* SiF₂I_ad → SiF₂_ad + I_ad on TiSi₂(021) (C49 phase, Si termination, axes b > c > a): harmonic transition-state theory on r²SCAN+rVV10//rev-vdW-DF2 (remark: the same calculation in rev-vdW-DF2 missed its lab check on barriers; a pose with a barely broken bond is lower; the surface itself rearranges; an earlier saddle may be higher) log10 k_fwd (s⁻¹) at 200 °C 11.7, log10 k_fwd (s⁻¹) at 300 °C 11.8, log10 k_fwd (s⁻¹) at 400 °C 11.9
* organosilicate glass (SiCOH) with two methyl groups to three Si (modelled as Si27C18O45H54), one Cl2 molecule, at one cell's bottleneck, centred 1.57 Å from the nearest atom of the undisturbed glass, closest contact Cl to H 2.40 Å: r²SCAN+rVV10 (remark: not checked against measurements; the glass is a bond-switching model; for the intact gas, which may also react with the glass) permeation activation energy E_P (maximum along the most favorable pathway through the glass, measured from the free gas) 0.26 eV, E_TS − E_min for diffusion (TS: highest point of the easiest path through the glass, min: lowest-energy site) 0.70 eV, ΔE_ZPE for the barrier to permeation 0.03 eV
* Ta vacancy in a stack of amorphous HfO2 between TaN(001) electrodes, site in the electrode's interface layer (interface 1), CN(N) = 5, CN(O) = 1, 8.0×10¹³ cm⁻²: LAK (remark: one site in one model; the oxide holds a little charge at the Fermi level; only its sign was checked against measurements) Δφ_bn (positive if EWF rises) 0.11 eV
* SiCl₄ on p(2×2)-O/Ru(0001), 0.25 ML O in hcp hollows, coverage 0.99 per nm², reacted: split into SiCl2 (on O and Ru) and 2 × Cl (on Ru), 2 Si-Cl bonds opened: rev-vdW-DF2 (remark: not checked against measurements; other products may be lower) energy of reactive adsorption from the gas phase, negative for exothermic adsorption -2.67 eV
* reaction Rh(Me-amd)* → Rh(CH3NC(CH2)NCH3)* + H* on Si-terminated MnP-type RhSi(011) (axes b < a < c), Me-amd: N,N'-dimethylacetamidinate: RPBE//rev-vdW-DF2 activation barrier relative to the adsorbed reactant 1.62 eV
* LuNiSn (Pnma, No. 62), geometry optimized at the r²SCAN level, axis convention b < a < c: HSE06 + Boltzmann transport with a constant relaxation time (remark: the same calculation in r2SCAN missed its lab check on Hall coefficients for a constant mean free path) ordinary Hall coefficient R_0 at 295 K in a weak field parallel to a (negative for electron-like carriers) 6.98 ×10⁻¹⁰ m³/C, weak-field ordinary Hall coefficient at 295 K with the magnetic field along the b axis -0.072 ×10⁻¹⁰ m³/C, ordinary part of the weak-field Hall coefficient at 295 K for H//c (R_H < 0 if electron-like) 2.63 ×10⁻¹⁰ m³/C, direction-averaged ordinary low-field Hall coefficient R_H at 295 K (negative for electrons) 3.18 ×10⁻¹⁰ m³/C
* Ir (Fm-3m, No. 225), Co_Ir at the (111) intrinsic stacking fault: PBEsol on r²SCAN geometries (remark: not checked against measurements; this method finds another magnetic state) E_seg at the site nearest the fault plane, negative for binding -0.180 eV
* zinc-blende GaP, Ga-site Ta (Ta_Ga): HSE06 (remark: spin-orbit coupling matters here, and is left out; less sure for a partly filled d or f shell) E(+/0) - E_VBM 0.81 eV, E_CBM - E(+/0) 1.45 eV, E(0/-) - E_VBM 2.09 eV, E_CBM - E(0/-) 0.17 eV